First-principles data

Q: What does DFT-PBEsol give for Fe₃NiB₄ [Pm]?
A: The mean bond length at the Fe site for 7-fold coordination is 2.114 Å and the mean bond length at the Ni site for 7-fold coordination is 2.123 Å.

Task: estimate the HSE06@PBE result for the tetragonal GeO₂ (101) surface (4.8 Å film).
Answer: ionization energy 9.54 eV

Task: estimate the DFT (LDA) result for silicon-site bismuth (site 4 of 4) in Ti₃IrSi₄ [Pm] (25% Bi).
Answer: density of states N(E) averaged over approximately EF ± 0.4 eV 0.610 states/eV per atom

Task: estimate the HSE03 result for oxygen-site nitrogen (site 1 of 2) in TiO₂ [Imma] (under +3% of biaxial strain in the (100) plane, 5% N) (remark: doubtful).
Answer: calculated largest gap near EF 1.994 eV
In the lab, TiO2 (TiO2(B)) shows a band gap of 3.0 eV (n-type).